According to r2SCAN, hexagonal Sr$_{2}$AgPdNi$_{8}$ intermetallic (P$\bar{6}$m2, hexagonal) has a density of states within about 0.4 eV of the Fermi energy of 0.878 states/eV per atom, a spin polarization P close to the Fermi level of -64.33 % and a largest single-site spin moment (m$_{max}$) of 0.671 μ_B.